formula	space group	functional	net magnetic moment μ [Bohr magnetons per atom]
Co4AgZn5	C2221	GGA-PBEsol	0.49